With r2SCAN meta-GGA, we obtain for Os solute atom at an Ta lattice site, coherent TB on (112), in Ta in Im-3m (after a lateral shift from the ideal structure) a Q<sub>Bader</sub>(Os), site nearest the fault plane of -1.83 e, a shortest interatomic distance from Os at the site adjacent to the fault plane (closest site) of 2.73 angstrom, a Bader charge on Os in the bulk-like region far from the fault of -1.89 e, a nearest-neighbor distance of Os far from the fault of 2.792 angstrom and a relaxation volume Ω<sub>rel</sub> in the bulk-like region distant from the fault of -5.4 Å³.